First-principles data

| Compound | Functional | Remark | Minimum activation energy for surface diffusion by hopping [eV] |
|---|---|---|---|
| a single Cu adatom on Al(111) with Mn in a quarter of its top layer | r²SCAN+rVV10 | not checked against measurements; the adatom is metastable, as it's lower once it enters or rearranges the surface; the adatom is partly embedded, or the surface buckles under it; the added element's arrangement is assumed | 0.041 |